DFT results

Crystal & Symmetry & Case & Functional & Remark & Result \\
\hline
bond cleavage in SiH2I2* giving SiHI2* + H* on Si-terminated C54-TiSi2(111) after preadsorption of 10.3 Cl atoms nm⁻² & - & in-plane cell area 1.36 nm² & rev-vdW-DF2 & this method missed its lab check on clean surfaces' barriers; the layer has a lower arrangement that the search missed; the surface itself rearranges; counts from the reactant's rearranged layer; may include a further rebuilding of the surface; the barrier may be too low, as DFT didn't follow the whole path & Ea,app (from the gas-phase reactant) 1.03 eV \\
Au adatom on Al(110) & - & - & transition-state theory on RPBE with r²SCAN+rVV10's prefactor & the same calculation in r2SCAN+rVV10 missed its lab check on barriers; the prefactor is assumed, and may be tenfold off & kex per path, adatom ↔ surface atom (T = 25 °C) 32000 s⁻¹; kex per path, adatom ↔ surface atom (T = 100 °C) 1.2e+06 s⁻¹; kex per path, adatom ↔ surface atom (T = 250 °C) 7.5e+07 s⁻¹; kex per path, adatom ↔ surface atom (T = 400 °C) 7.4e+08 s⁻¹ \\
aqueous [Ge(C3H2O4)2(OH)(H2O)]⁻ & - & octahedral, singlet, ligand bound by 4 carboxyl O; ligand, in any protonation state: malonate & ωB97M-V/SMD//B3LYP-D4 with no outer waters & - & smallest Wiberg index between germanium and a coordinated carboxyl oxygen 0.51; largest Wiberg bond index between Ge and a carboxyl O of the ligand 0.52; Ge–OH Wiberg bond index 0.70; Wiberg index of the germanium–water bond 0.35 \\
hexagonal lanthanum oxide & - & Zr at the La position adjacent to the O vacancy (Zr_La–V_O), charge 0, spin 1/2, on the O site with 4 La at a mean 2.39 Å, about Cs symmetry, nucleus: La with 7 O at 2.36 to 2.69 Å, 5.85 Å from the atom with the most spin & DD-PBE0 on HSE06 geometries & hardly checked against measurements for such a metal; this charge is never the stable one; the orbital term is left out, and may be large; the isotropic part lacks core polarization & A_iso(¹³⁹La) 8.27 MHz; ¹³⁹La dipolar hyperfine term A_dip (A∥ = A_iso + 2A_dip) 1.22 MHz \\
Ga vacancy with 2 added H near the amorphous Al2O3/amorphous InGaZnO4 interface & - & d_int = 2.2 Å (in a-InGaZnO4, from interface #1) & HISS & one site in one model; a metastable level in HSE06; the glass itself may hold the carrier; the passivant doesn't stay bonded at the defect; includes a wider rearrangement of the stack; an unsure charge correction; a broken-symmetry spin state; the same calculation in HSE06 missed its lab check & Et − Ev (+5/+4), a-InGaZnO4 3.22 eV \\
one B atom filling a single Ni vacancy 1.4 Å beneath the Al-terminated (100) facet of NiAl & - & B moves off-site on relaxation & BEEF-vdW on rescaled rev-vdW-DF2 geometries & the same calculation in rev-vdW-DF2 missed its lab check on pure metals & E_segr from a like site at 4.3 Å depth to this site (negative if exothermic) -1.67 eV \\
TiB2 & P6/mmm & N trapped at a vacancy of Ti, N next to 2 B & DFT (r2SCAN) & - & shortest N-B interatomic distance 1.52 angstrom; distance from N to the nearest ideal Ti lattice site (vacant) 1.25 angstrom \\
reaction of ZrF4 with H2O2 to form Zr(OOH)F3 and HF in the gas phase & - & - & ωB97X-D3(BJ) & - & Zr–F bond distance (reacting bond, first reactant) 1.90 angstrom; Mayer bond order of the first reactant's reacting zirconium–fluorine bond 0.92; q_Hirshfeld(Zr) in the first reactant 1.06 e; d(H–O) of the reacting bond in the second reactant 0.97 angstrom; MBO of the reacting H–O bond in reactant 2 0.98 \\
pristine AlN(10-10) & - & intact adsorbed Ru(EtCp)2, adsorbate coverage of 0.59 per nm² & r²SCAN on r²SCAN+rVV10 geometries & partly dissociated, with a bond stretched by over 18% & vacuum-level shift upon adsorption (vs. the adsorbate-free surface) -0.61 eV \\
bixbyite In2O3 & Ia-3 & As on O's site, charge +1, As relaxed off the site & PBEsol (partly with r²SCAN force constants) + T-matrix & not checked against measurements; the defect's scattering is probably a little low; a charged defect's resonance can depend on the cell's size & frequency of the lowest phonon-scattering resonance, sharp or broad, determined from scattering phase shifts 2.0 THz \\
the aqueous cleavage of the Si-Cl bond of Si(SiH3)3-Cl (a cluster model of silicon after a halogen's etch) by HF2⁻ & - & 3 further explicit waters, etchant at 1 mol/L, associative path & LC-ωPBE-D3(BJ)/SMD//B3LYP-D4 & this method missed its lab check & Gibbs free energy barrier at 25 °C (largest rise from the reactants or any preceding minimum) 29.4 kJ/mol; common logarithm of the transition-state theory (TST) rate per bond per second in 1 molar etchant at 25 °C 7.6 \\
amorphous Si2N2O with surface concentrations [NH2] = 1.7 nm⁻², [OH] = 3.4 nm⁻² and [NH] = 3.4 nm⁻² & - & etch step (*NH)2(*O)Si(OH) + HF(g) + H2O(g) → (*NH)2(*O)SiF + H2O(g) + H2O(g) (HF replacing OH, with H2O as the proton's relay), attack on the 1.62 Å bond of the Si with pre-reaction bonds to O (1.62, 1.66 Å) and N (1.70, 1.73 Å), in a cell of 1.18 nm² & HSE06-D3(BJ)//r²SCAN+rVV10 & not checked against measurements; one patch of a glass that a learned potential made; one site of one small amorphous model; the surface is metastable, as it has a lower form & E(slab with both reactants co-adsorbed) − E(slab) − ΣE(isolated molecules) -1.54 eV \\
cubic indium phosphide & No. 216 & interstitial Ti (Ti_i) diffusion, path: the lowest for long-range travel, charge +4 & hybrid DFT (HSE06) & the same calculation in r2SCAN missed its lab check & minimum eigenvalue of ΔPij = Pij(saddle) − ⟨Pij(ground state)⟩, averaged over orientations, P being the elastic dipole tensor (positive for expansion) 0.4 eV; intermediate principal component of the activation elastic dipole, saddle point minus orientation-averaged ground state (positive if it expands the crystal) 2.2 eV; max. principal value of the migration dipole tensor, transition state minus orientational average of the ground state (> 0 for expansion) 2.2 eV \\
tantalum trisulfide & No. 12 & relaxed using the r2SCAN functional, b the shortest axis and a the longest & r²SCAN + Boltzmann transport with a constant mean free path & not checked against measurements; without dispersion, so weakly bound layers or chains may lie too far apart & orbital contribution to the transverse MR ratio (3-axis avg., B·λ = 100 T·nm) 2.2 %; orbital contribution to the transverse MR ratio (3-axis avg., B·λ = 1000 T·nm) 110 %; orbital LMR at B × MFP = 100 T nm (mean of three axes) 2.2 %; orbital LMR at B × MFP = 1000 T nm (mean of three axes) 63 % \\
HfO2(-111) (monoclinic, hydroxylated, terminal OH 2.3/nm², bridging OH 2.3/nm²) & - & band of the bend of OH bonded to two Hf (mixed with the skeletal bend at Mo bonded to five F and two O; symmetric Mo-F stretch of F bonded to Hf and Mo; the lower in wavenumber of 2 such; one mode per cell) at the reacting site before the step O-MoF5* + H2O → O-MoF4(OH)* + HF (earlier: MoF6 binds at O-H and loses F as HF), in-plane cell area of 1.3 nm² & DFT-PBEsol & such values missed their lab check in r2SCAN+rVV10; other bonds also changed, which the equation doesn't show; less sure, as it couples to atoms that were held & wave number (harmonic) 347 1/cm \\
a-TeO2 & - & reaction Te-O + HF → Te-F + H-O of one molecule with one Te-O bond, for one 1.89 Å Te–O bond chosen for its low-energy transition state, attacked Te coordinated by 4 O, leaving O by 2 Te, Te–O–Te angle 107° & r²SCAN on r²SCAN+rVV10 geometries & barely checked against measurements; a learned potential made the glass; probably about 0.2 eV too low, to judge by coupled cluster on molecules; the highest of 3 saddles & ΔE‡ (relative to the separated gas molecule and glass) -0.07 eV; barrier height from the molecule's lowest-energy configuration adjacent to the bond 0.56 eV \\
reaction Mo(CH2CHCH2)Cp(CO)2* → Mo(CH2CHCH)Cp(CO)2* + H* on Mo(110) precovered with 9.1 NH per nm² & - & in-plane cell area 1.75 nm² & rev-vdW-DF2 & this method missed its lab check on clean surfaces' barriers; the layer has a lower arrangement that the search missed; the layer rearranges into a higher form than its reference, and a lower one may exist; it binds differently on the clean surface & change in apparent activation energy relative to the clean surface, both measured from the gas phase 2.34 eV \\
ordered Hf0.5Zr0.5O2 & No. 7 & F at the O position adjacent to N at the O position (F_O–N_O), polar orthorhombic phase, Hf and Zr in alternate (001) planes, charge +1, spin 1/2, on the O site with 1 Hf and 2 Zr at a mean 2.11 Å and the O site with 2 Hf and 1 Zr at a mean 2.11 Å, about C1 symmetry, nucleus: F with 2 Zr at 2.14 to 2.29 Å and 1 Hf at 2.31 Å, part of the defect, 2.85 Å from the atom with the most spin & hybrid DFT (HSE06) & this charge is never the stable one; in a test radical the isotropic part was over 25% off the all-electron value & ¹⁹F principal hyperfine coupling constant (smallest in magnitude) -3.67 MHz; ¹⁹F principal hyperfine coupling constant (intermediate in magnitude) -8.78 MHz; principal fluorine-19 hyperfine coupling of greatest magnitude -9.93 MHz; core-polarization contribution to the isotropic ¹⁹F hyperfine constant 0.52 MHz \\
reaction MoCpN* + H* → MoN* + CpH* on Mo/N-terminated β-Mo2N(001) & - & - & RPBE//rev-vdW-DF2 & this method puts whole depositions too far uphill & ΔE_rxn (species adsorbed separately) 0.98 eV \\
tantalum nitride & No. 187 & Be at the N position (Be_N) & PBEsol on r²SCAN geometries & not checked against measurements; may not be converged with the cell's size & heat of solution of beryllium (references: bulk Be, N2) 6.41 eV \\
cubic boron phosphide & - & Sc at the B position (Sc_B) & DFT (r2SCAN) & - & number of unpaired electrons in the +2 charge state 0.0; number of unpaired electrons in the +1 charge state 1; number of unpaired electrons in the 0 charge state 0.0; Sc local moment for q = +1 (PAW sphere) 0.07 Bohr magnetons \\
NH2/NH-terminated β-Si3N4(0001) (6.0 and 6.0 nm⁻², respectively) & - & reaction N-H* + Si(NCO)4 → N-Si(NCO)3* + HNCO (first ligand exchange), in-plane supercell area of 1.50 nm² & r²SCAN+rVV10 & - & reaction-induced change in the cell's outward surface dipole, with any gaseous byproduct removed, relative to the surface before the step -0.56 e Å \\
polar orthorhombic (Pca21) Hf0.25Zr0.75O2 with Ba on 3.12% of the cation sites and compensating vacancies on 1.56% of the O sites & - & stress-free, one quasi-random Zr24Hf7BaO63 cell & r²SCAN+rVV10 & - & effective coordination number (ECN) of Ba 7.0; mean bond length of barium atoms 2.600 angstrom; effective coordination number (ECN) of Zr 6.6; mean bond length of zirconium atoms 2.143 angstrom; effective coordination number (ECN) of Hf 6.7; mean bond length of hafnium atoms 2.132 angstrom \\
NH2 adsorbed on Ru(0001) with an F precoverage of 11.8 nm⁻² & - & in-plane cell area 1.02 nm² & rev-vdW-DF2 & - & q_Bader(ads) -0.08 e; Δφ on adsorption -0.36 eV; highest-frequency harmonic mode of the adsorbate 3256 1/cm \\